First-principles data

[PBEsol] molybdenum trioxide (MoO₃), P at the O position (site 1 of 3) in a sheet, P doping level: 8.33% (remark: doubtful): ionisation energy = 7.56 eV
[r2SCAN] hafnium oxide (HfO₂) [P4₂/nmc, no. 137] (remark: doubtful: it includes the strain energy of another functional's geometry): enthalpy of formation = -3.87 eV per atom; vs expt.: HfO2 (phase not stated): formation enthalpy -1113 kJ/mol (298 K)
[PBE] ZrHf₂Se₃Te₃, As at the Te position (site 1 of 3) in a sheet, As doping level: 16.7%: work function Φ = 5.25 eV
[PBEsol] PdPtSi₂ [Pmn2₁, no. 31]: minimum optical phonon frequency ω_min at the Γ point (imaginary modes negative) = 62.56 cm-1
[LDA] Ni₆PGaSn [P6̄, no. 174]: enthalpy of formation = -0.37 eV per atom
[PBE+D3(BJ)] moncheite (platinum ditelluride), As at the Te position, 1 out of 18: energy of substitution = 0.24 eV
[r2SCAN] CrSi [P213]: enthalpy of formation = -0.12 eV per atom; vs expt.: formation enthalpy -15 kcal/mol (298 K)
[r2SCAN] W₂P₃N [Cm, no. 8]: bulk modulus B = 196 GPa
[PBE] Pb4CdSnTe6 [P-3m1], Sb substituting for Pb (site 2 of 2), 1 in 12 (remark: doubtful): c = 22.42 Å
[HSE06] Al₃InN₄ [P3m1, no. 156], neutral vacancy on the N sublattice (site 1 of 4), 32 atoms/cell (remark: doubtful: the step to a band edge, which was taken from another method's bands, may not hold here): calculated largest gap near EF = 2.022 eV
[revPBE+D3(BJ)] RbBSe₃ [P2₁/c, no. 14], (010) face, 12.3 Å slab: electron affinity = 1.93 eV
[PBE] NbTa₅ [P2/m, no. 10], (100) face, 8.5 Å slab: density of electronic states g(E) within roughly 0.2 eV on either side of the Fermi level = 1.257 states/eV per atom
[PBEsol] Sn₂AuCoHf₂ [R3m, no. 160], (112̄0) face, 8.8 Å slab: surface energy σ = 1.93 J m-2
[HSE06] Mo₂W₂S₃Te₅ [Pm, no. 6]: calculated largest gap near EF = 0.512 eV, calculated electronic gap between occupied and empty levels = 0.512 eV
[PBE] Co2Ni3Si10 [C2/m], neutral Co vacancy, 45-atom cell: average outward displacement of the defect's nearest neighbors = -0.096 Å, maximum host-atom displacement Δr_max = 0.181 Å
[PBEsol] MnRb₂S₂ [Ibam, no. 72], Ba at the Rb position, Ba doping level: 25%: calculated largest gap near EF = 0.491 eV, calculated electronic gap between occupied and empty levels = 0.158 eV
[PET-OMAD-S+D3(BJ) (machine-learned potential)] arsenic trisulfide (As₂S₃) [P1̄, no. 2], free-standing 2D crystal, 1L nanosheet: enthalpy of formation = -0.04 eV per atom
[PBE+D3(BJ)] vacancy-ordered double perovskite rubidium hexabromotellurate, K at the Rb position, 1 out of 8 (remark: doubtful: it includes the strain energy of another functional's geometry): energy of substitution = 0.20 eV
[PBE0] Lu₂MgS₄ [I4₁/amd, no. 141]: calculated largest gap near EF = 3.648 eV, calculated electronic gap between occupied and empty levels = 3.648 eV
[r2SCAN] nickel germanide (NiGe), thin (001)-oriented layer, ≈12-Å-thick layer: density of electronic states g(E) within roughly 0.2 eV on either side of the Fermi level = 0.423 states/eV per atom
[r2SCAN] SnSSe [I4₁md, no. 109]: lattice constant a = 7.562 Å, c = 10.68 Å
[r2SCAN+D3(BJ)] GaAlLi₂I₈ [I4̄2m, no. 121] (remark: doubtful: it includes the strain energy of another functional's geometry): enthalpy of formation = -0.89 eV per atom
[r2SCAN] NbTi₃CN₃ [R3m, no. 160], (112̄0) face, 4.5 Å slab (remark: doubtful: it includes the strain energy of another functional's geometry): surface energy σ = 3.14 J m-2
[PBEsol] SnGeSi₄ [Imm2, no. 44], (010) face, film thickness: 8.0 Å, termination: H: ionisation energy = 4.45 eV